Calculated properties

formula	case	method	remark	²⁹Si a_iso [MHz]	axial spin-dipolar term b of the ²⁹Si A-tensor (A∥ = a_iso + 2b) [MHz]
4H-silicon carbide	S-F pair (S_C–F_i), 4H polytype, charge 0, spin 1/2, on the hexagonal site of C, about Cs symmetry, nucleus: Si with 3 C at 1.84 to 1.85 Å and 1 S at 2.16 Å, with the most spin	PBEsol on HSE06 geometries	probably depends on the cell's size; a mean over unlike nuclei or directions; the isotropic part lacks core polarization	-30.6	-16.0